r2SCAN gives RuTi$_3$ (Pm$\bar{3}$n) an average DOS within approximately ±0.2 eV of the Fermi level of 1.339 states/eV per atom. PET-OMAD-S (machine-learned potential) gives Ga3B2P3Sb2 (R3m) (-0.5% biaxial strain in the (0001) plane) a wavenumber of the lowest-lying optical phonon at the Brillouin zone centre (negative if imaginary) of 32.47 cm^-1. r2SCAN+D3(BJ) predicts that LaHCl2 (R3m) has a volume per atom of 22.7 Å³/atom. r2SCAN gives Al$_2$Mn (P4/mmm) an average DOS within approximately ±0.4 eV of the Fermi level of 0.481 states/eV per atom, a spin polarisation of the electronic states near the Fermi level of -32.88 %, an ω$_{max}$(Γ) of the simulation cell of 398.8 cm^-1 and a maximum local spin moment of 2.275 μB. revTPSS predicts that Al$_2$Sc (P6$_3$/mmc) has an average DOS within approximately ±0.4 eV of the Fermi level of 0.588 states/eV per atom. MACE-MPA-0 (machine-learned potential) predicts that BeGe$_2$P$_4$Sn (I$\bar{4}$) has an elastic constant C$_{44}$ of 14.96 GPa, a Poisson's ratio (Voigt–Reuss–Hill average) of 0.416, a longitudinal acoustic velocity (polycrystalline average) of 4.034 km s⁻¹, a v$_t$ (polycrystal) of 1.526 km s⁻¹ and a Debye characteristic temperature from elastic data of 187.5 K. r2SCAN predicts that Ge$_2$NiSr (R$\bar{3}$m) has a phonon-induced electrical resistivity parallel to the basal plane at 300 K of 14.94 μΩ·cm, a c-axis electron-phonon resistivity at 300 K of 31.80 μΩ·cm, a dimensionless electron–phonon coupling λ$_{el}$-ph of 0.322 and an electronic mean free path ℓ at 300 K of 9.935 nm. r2SCAN+SOC gives F$_6$In$_2$Zr (C2/m) (+2% uniaxial deformation along [100], cell otherwise fixed) a strain energy per atom of 0.956 meV atom⁻¹ and a tension-positive uniaxial stress of 0.769 GPa. OFR2 predicts that Hf2CSb (P63/mmc) has a volume per atom of 17.1 Å³/atom. r2SCAN gives SrSnO3 (Imma) (+0.75% shear strain between [010] and [100]) a wavenumber of the lowest-lying optical phonon at the Brillouin zone centre (negative if imaginary) of 70.68 cm^-1, a mean clamped-ion dielectric constant of 3.968 and a n$_∞$ (orientational average) of 1.992. SCAN predicts that Na2SrPbCl6 (R3) (remark: doubtful: it includes the strain energy of another functional's geometry) has a heat of formation of -2.06 eV/atom. r2SCAN predicts that SnV$_2$ (I4/mmm) has a wavenumber of the lowest-lying optical phonon at the Brillouin zone centre (negative if imaginary) of 182.3 cm^-1. r2SCAN predicts that S$_3$V$_2$ (R$\bar{3}$c) (2 GPa) has a volume per atom of 15.3 Å³/atom. r2SCAN predicts that Al$_2$TaW$_5$ (P$\bar{4}$m2) has a volume per atom of 15.6 Å³/atom. r2SCAN predicts that BCNi$_4$ (P4/mmm) has a compression modulus of 265 GPa. optB86b-vdW predicts that Cd$_3$MgTe$_4$ (Pmm2) has a computed direct band gap of 0.968 eV. PET-MAD-S 1.6 (machine-learned potential) predicts that AlBN$_2$ (P$\bar{4}$m2) ((110) in-plane biaxial strain of +0.75%) has a wavenumber of the lowest-lying optical phonon at the Brillouin zone centre (negative if imaginary) of 438.6 cm^-1, an average lattice thermal conductivity at 300 K of 95.45 W/(m·K), a κ$_L$ (⊥ c, 300 K) of 104.8 W/(m·K), a lattice thermal conductivity in the c direction at 300 K of 76.78 W/(m·K) and a κ$_l$,avg (300 K, no isotope scattering) of 97.73 W/(m·K). HSE06+D3(BJ) gives Ca$_3$CdCl$_4$F$_4$ (Pm) a compression modulus of 28 GPa. MACE-MPA-0 (machine-learned potential) gives Al$_3$Ge$_3$Nb$_2$Ni$_4$ (I4/mmm) (10 GPa) a volume per atom of 13.0 Å³/atom. PET-OMat-S (machine-learned potential) gives N$_4$ScTi$_3$ (Cmmm) a volume per atom of 10.0 Å³/atom. evGW0@PBEsol predicts that Cl$_6$MgRbRh (P312) has a computed band gap E$_g$ of 4.44 eV. r2SCAN-L predicts that GeSi$_3$TaW (P4mm) ((100) in-plane biaxial strain of +1.6%, no out-of-plane cell relaxation) has an average DOS within approximately ±0.2 eV of the Fermi level of 0.239 states/eV per atom. PBEsol gives AlAsIn$_4$N$_4$ (Imm2) (remark: without LO-TO splitting) an ω$_{max}$(Γ) of 546 cm^-1. PBEsol predicts that AlSc$_2$Zn (Fm$\bar{3}$m) has a bulk resistivity at room temperature of 22.4 μΩ·cm.